First-principles data

PBEsol predicts that CsLaTe₂ (R3m, #160) ([11-20] axis strained uniaxially by -1.2%) has a calculated electronic band gap of 1.56 eV.
vdW-DF2 gives Ge₈Mg₃Zn (R-3m, #166) a calculated electronic band gap of 0.00 eV.
HSE06 predicts that Ge₂Si (I-4m2, #119) (strained +3% in shear between [001] and [110]) has a calculated electronic band gap of 0.90 eV.
sX-LDA predicts that LiN₉Na₂ (C2/m, #12) has a calculated electronic band gap of 4.72 eV.
DD-RSH-CAM gives As₄CdMgSi₂ (I-4, #82) a calculated electronic band gap of 1.83 eV.
DD-RSH-CAM predicts that CsKNa2Te2 (P-3m1) has a calculated electronic band gap of 3.41 eV.
HSE06+D3 gives AlInSSe (P3m1, #156) a calculated electronic band gap of 2.21 eV.
HSE06 gives GaSe₂Y (Pm, #6) (at the lattice parameters of LaGaSe₂) a calculated electronic band gap of 1.04 eV.
HLE17 predicts that Mg₂S₃Te₂Zn₃ (R3m, #160) ([1-100] axis strained uniaxially by -1%) has a calculated electronic band gap of 1.40 eV.
HSE06 predicts that RbMgAgTe2 (I-4m2) has a calculated electronic band gap of 2.33 eV.
DD-RSH-CAM gives InGaAl2P4 (Amm2) a calculated electronic band gap of 2.15 eV.
HSE06 gives Cu₁₀GeSn (C2/m, #12) (3 GPa) a calculated electronic band gap of 0.00 eV.